First-principles data

When the etch step (*O)3SiF + HF(g) + H2O(g) → (*O)2SiF2 + *OH + H2O(g) (HF breaking the Si-O back bond, with H2O as the proton's relay) on amorphous SiO2 with 1.4 free OH per nm² (at the Si that starts bonded to F at 1.58, O at 1.63, O at 1.63 and O at 1.65 Å, whose 1.65 Å bond breaks, 1.45 nm² cell) is calculated with HSE06-D3(BJ)//r²SCAN+rVV10 with a ωB97M-V cluster correction (remark: r2SCAN+rVV10 missed its lab check on barriers; a barrierless path may exist; a lower path may exist; one patch of a glass that a learned potential made; one site of one small amorphous model; other bonds change too; the saddle covers only part of the step; the surface is metastable, as it has a lower form), the intrinsic activation barrier (referenced to the adsorbed reactants) is 1.03 eV, the E_TS (relative to separated reactants) is 0.04 eV and the reverse barrier from the adsorbed products is 2.56 eV.
We ran HSE06-D3(BJ)//r²SCAN+rVV10 with a ωB97M-V cluster correction on the etch step (*Ge)2(*GeH)Ge(OH) + HBr(g) → (*Ge)2(*GeH)GeBr + H2O(g) (HBr replacing OH) on (100) face of germanium in the 2×1 reconstruction, with each dimer passivated by one OH and one H and OH confined to one side of the row (at the Ge that starts bonded to O at 1.80, Ge at 2.44, Ge at 2.45 and Ge at 2.52 Å, whose 1.80 Å bond breaks, 1.28 nm² cell) (remark: r2SCAN+rVV10 missed its lab check on barriers; a higher saddle may lie on the way; a proton is already shared or passed in the adsorbed state; the saddle covers only a later part of the step) and found that its intrinsic activation barrier (referenced to the adsorbed reactants) is 0.24 eV.